Computed values

K2Ni7O14 (space group P-1) | r2SCAN+U | calculated density: 3.87 g/cm3 | energy relative to competing phases: 32 meV per atom
InGa2AlO6 (space group C2/c) | DFT-r2SCAN | calculated density: 5.69 g/cm3 | energy relative to competing phases: 38 meV per atom | energy of cohesion: 5.17 eV per atom
Ti3Os4Si (space group Im-3m, No. 229) | DFT-r2SCAN | calculated density: 13.77 g/cm3 | energy relative to competing phases: 11 meV per atom | energy of cohesion: 7.14 eV per atom | electronic density of states at the Fermi level N(EF): 0.07 per eV per atom
MgInSi2Te6 (space group R3) | r2SCAN+rVV10 | calculated density: 5.23 g/cm3 | energy relative to competing phases: 49 meV per atom | energy of cohesion: 3.25 eV per atom | electronic density of states at the Fermi level N(EF): 0.85 per eV per atom